An O atom (bonded to 2 Ga and 1 Zn at 1.82 to 1.97 Å) in amorphous 1:1:2 indium-gallium-zinc oxide (defect-free quenched configuration #5) was studied in r2SCAN with semicore states (remark: such values missed their lab check; a learned potential made the glass), where its quadrupole coupling C_Q of ¹⁷O equals 5.82 MHz.